Compound & Symmetry & Case & Functional & Remark & Result \\
\hline
MnPt$_3$O$_8$ & R$\bar{3}$m & nanosheet, 1-layer slab & optB88-vdW & not the ground state & ionisation energy 7.2 eV \\
ordered Mg$_{0.25}$Cd$_{0.5}$Hg$_{0.25}$S & Pm & neutral Hg vacancy defect, supercell of 32 atoms & WC & doubtful: the moment doesn't fit the electron count, so bands are partly filled on this k-mesh & total magnetization of the cell 1.846 μ_B; largest local spin magnetic moment μ$_{spin}$ 0.306 μ_B \\
TaTi2O6 & P42/mnm & (001) surface, 8.9 Å film & r2SCAN+D3(BJ)-ATM & - & γ$_{surf}$ 1.4 J/m^2 \\
ordered Hf$_{0.25}$Zr$_{0.75}$S$_{1.5}$Se$_{0.5}$ & P2/m & - & r2SCAN+D3(BJ) & - & E$_f$ -1.8 eV per atom \\
MAX-phase Ti$_2$GaN & - & Fe substitutional on Ga, 1 in every 8 substituted & DFT (PBEsol) & - & lattice parameter along the a axis 2.971 Å; lattice parameter c 13.16 Å; mean distance between the dopant and its 12 nearest neighbours 2.846 Å; change in average atomic volume -0.672 % \\
YTiGe & I4/mmm & (100) facet, film 4.0 angstroms in thickness & r2SCAN meta-GGA & - & electron work function 3.3 eV \\
ordered Mg$_{0.25}$Cd$_{0.5}$Zn$_{0.25}$Se & P$\bar{4}$2m & neutral interstitial Cd, vs. pure elements, 32 atoms/cell & HSE06 hybrid DFT & - & formation enthalpy 2.7 eV \\
MgHfPt$_2$Sb$_2$ & I$\bar{4}$2d & - & PET-MAD-S 1.6 (machine-learned potential) & - & incompressibility 110 GPa \\